SrO2 in No. 139 was studied in PBEsol+D3, where its computed electronic band gap equals 2.67 eV.
Iron on the vanadium site in Ba2VS4 in No. 139 (sublattice concentration 1/5) was studied in r2SCAN+rVV10 (remark: doubtful: it includes the strain energy of another functional's geometry), where its substitutional energy equals 2.07 eV.
Within HSE, Mg4La2AuAg in No. 38 is found to have a computed electronic band gap of 0.00 eV.
Y2NiZn in No. 123 was studied in r²SCAN, where its cell parameter a equals 3.454 Å, its unit-cell parameter c equals 6.975 Å, its density equals 6.024 g/cm3, its average nearest-neighbor distance equals 2.973 Å and its min. internuclear distance equals 2.945 Å.
Within CAM-B3LYP, iron on the tin site in perovskite CaSnO3 (sublattice concentration 1/8) (remark: doubtful) is found to have a computed largest energy gap near the Fermi level of 4.375 eV. Experimentally, undoped CaSnO3 (orthorhombic perovskite, Pnma) has a band gap of 4.4 eV.
Within HSE03, the (010) facet of Sn2Se3 in No. 62 (6.0 Å slab) (remark: doubtful: the cells may differ in a second way, such as a distortion that only some of them made, so their differences needn't come from the stated change) is found to have an E_vac − E_CBM of 4.25 eV.
A neutral missing yttrium atom (next to 3 As, 2 P and 1 S) in Y8As4P3S in No. 166 (relative to the pure elements, supercell of 32 atoms) was studied in optB88-vdW (remark: doubtful: it includes the strain energy of another functional's geometry), where its E_f equals 5.50 eV.
Within N12, CsLiHgSe2 in No. 119 is found to have a θ_D from elastic constants of 159.3 K.
Nb substituting for Ti in SrTiSn3 in P63/mmc (1 in 6) was studied in r²SCAN, where its substitutional energy equals 0.32 eV.
An atomically thin sheet of LiZnCl3 was studied in HISS, where its E_vac − E_CBM equals 2.40 eV.
Within r2SCAN+D3(BJ), an atomically thin sheet of AsSBr in No. 11 (1-layer) is found to have a cleaving energy of 0.23 J/m^2.
Within r2SCAN+D3(BJ), ScTeS2 in No. 11 is found to have a computed electronic band gap of 0.00 eV.
Within r2SCAN+D3(BJ), indium on the antimony site in Sc10Sn3Sb3 in No. 157 (sublattice concentration 1/9) is found to have a substitutional energy of 1.27 eV.
The (11-20) facet of Li2SrSe2 in No. 164 (12.9 Å slab) was studied in SG4, where its ionization energy equals 4.69 eV.
Within r²SCAN, Rb2SSe2 in No. 36 is found to have a m_e* of 0.55 m₀.
Within PBEsol+D3, SrCa2N2 in P-3m1 is found to have an orientationally averaged effective hole mass (harmonic average) of 1.412 m₀.
The (110) facet of NiCu3 in No. 123 (3.5 Å slab) was studied in r2SCAN+rVV10, where its net magnetization equals 0.16 μB per atom.
Within MACE-MPA-0 (machine-learned potential), the (11-20) facet of TiVMo2N4 in No. 156 (4.2 Å slab) is found to have a surface energy σ of 1.94 J/m^2.
CaAuMg2Ga in No. 42 was studied in r²SCAN, where its B_0 equals 53 GPa.
Within GGA-PBEsol, the (100) facet of LaIr2GaGe in No. 129 (12.6 Å slab) is found to have a surface energy σ of 1.48 J/m^2.
Within rev-vdW-DF2, AsSeCl in P3m1 (remark: without LO-TO splitting) is found to have a highest-frequency Γ mode without LO–TO splitting of 272 cm-1.
Within r2SCAN+rVV10, scandium on the tantalum site in C15 Laves phase TaV2 (sublattice concentration 1/8) is found to have a N(E) within ~0.4 eV of E_F of 1.472 states/eV per atom.
A neutral germanium-on-silicon antisite (site 2 of 3) in ordered CoNiSi1.5Ge2.5 in No. 8 (relative to the pure elements, supercell of 36 atoms) was studied in BEEF-vdW (remark: doubtful: it includes the strain energy of another functional's geometry), where its E_f equals 0.33 eV.
Within WC, the (100) facet of CoPt2Cu4 in No. 71 (6.7 Å slab) is found to have a N(E) within ~0.2 eV of E_F of 0.853 states/eV per atom, a spin polarization near E_F of -60.75 % and a maximum atom-resolved spin moment of 1.985 μ_B.